Simulation summary

compound; symmetry; system; functional; average nearest-neighbor distance [angstrom]; slab thickness between the outermost nuclei [angstrom]; minimum atomic pair distance r_min [angstrom]
(100) Ga2Al3Sb5 surface; C2; film 4.9 angstroms in thickness; PBEsol; 2.770; 4.058; 2.714
GeSiN2O; P21; (100) surface, 14.4 Å film; PBEsol; 1.697; 12.95; 1.618
(010) CoAgCu3 surface; Imm2; film 7.3 angstroms in thickness; PBE; 2.537; 5.783; 2.479
(100) V2RuCoGe2 surface; Pmn21; film 3.8 angstroms in thickness; PBEsol; 2.319; 2.947; 2.250
CSi3; P3m1; (11-20) surface, 8.4 Å film; PBEsol; 1.992; 8.039; 1.819
(100) BiCuSeO surface; P4/nmm; film 5.8 angstroms in thickness; LDA; 2.277; 4.245; 2.140
(100) Cu3Se2 surface; P-421m; film 12.5 angstroms in thickness; PBEsol; 2.356; 12.27; 2.299
tantalum mononitride (TaN); P63/mmc; (10-10) facet, film 5.0 angstroms in thickness; PBEsol; 2.124; 3.772; 2.108